Calculated properties

## chalcopyrite CuBSe2
PBEsol, with the gap widened to HSE06's results
ε∞ (scissor-corrected to the HSE06 gap): 8.3
static dielectric constant ε0 with a scissor correction to the HSE06 gap: 9.3

## tetragonal ZnPtS2 [P4_2/mmc], carriers: both
PBEsol, with the gap widened to HSE06's results
ε∞ (scissor-corrected to the HSE06 gap): 7.7
static dielectric constant ε0 with a scissor correction to the HSE06 gap: 9.1

## 2H-SiC [P63mc]
PBEsol, with the gap widened to HSE06's results
ε∞ (scissor-corrected to the HSE06 gap): 6.4
static dielectric constant ε0 with a scissor correction to the HSE06 gap: 9.9

## rhombohedral BiMg2GaO6 [R3], carriers: electrons
PBEsol, with the gap widened to HSE06's results
ε∞ (scissor-corrected to the HSE06 gap): 4.0
static dielectric constant ε0 with a scissor correction to the HSE06 gap: 11.6

## tetragonal BeGeN2 [I-42d], carriers: holes
PBEsol, with the gap widened to HSE06's results
ε∞ (scissor-corrected to the HSE06 gap): 4.8
static dielectric constant ε0 with a scissor correction to the HSE06 gap: 9.0

## cubic Cu2O (cuprous oxide) [Pn-3m], carriers: electrons
PBEsol, with the gap widened to HSE06's results
ε∞ (scissor-corrected to the HSE06 gap): 7.1
static dielectric constant ε0 with a scissor correction to the HSE06 gap: 8.0

## cubic Rb4Au3Cl [Im-3m], carriers: holes
PBEsol, with the gap widened to HSE06's results
ε∞ (scissor-corrected to the HSE06 gap): 4.8
static dielectric constant ε0 with a scissor correction to the HSE06 gap: 12.0

## wurtzite aluminum phosphide, carriers: holes
PBEsol, with the gap widened to HSE06's results
ε∞ (scissor-corrected to the HSE06 gap): 7.5
static dielectric constant ε0 with a scissor correction to the HSE06 gap: 9.8

## tetragonal Al3AsP2 [I-4m2], carriers: electrons
PBEsol, with the gap widened to HSE06's results
ε∞ (scissor-corrected to the HSE06 gap): 7.8
static dielectric constant ε0 with a scissor correction to the HSE06 gap: 9.9

## trigonal TmTh2Pt2AgSn3 [P3m1], carriers: holes
PBEsol, with the gap widened to HSE06's results
remark: 4f levels left out
ε∞ (scissor-corrected to the HSE06 gap): 25.1
static dielectric constant ε0 with a scissor correction to the HSE06 gap: 27.1

## monoclinic BaMg2BiSb [P2/m]
PBEsol, with the gap widened to HSE06's results
ε∞ (scissor-corrected to the HSE06 gap): 10.3
static dielectric constant ε0 with a scissor correction to the HSE06 gap: 17.3

## VO(PO4) [P4/n], carriers: holes
PBEsol, with the gap widened to HSE06's results
ε∞ (scissor-corrected to the HSE06 gap): 4.0
static dielectric constant ε0 with a scissor correction to the HSE06 gap: 12.1